amorphous HfO2 with 6.7 OH per nm², reaction O-H* + HfCl4 → O-HfCl3* + HCl at a full inhibitor layer of isopropanol (bound by iPrOH + OH* → C3H7O* + H2O; 5.0 per nm²), 1.19 nm² cell / rev-vdW-DF2//r2SCAN+rVV10 (remark: not checked against measurements; includes a rearrangement of the surface; one patch of a glass that a learned potential made; other bonds change too) / reaction energy from the separated reactants to the adsorbed products -0.68 eV / reaction energy including product desorption, relative to the separated reactants -0.36 eV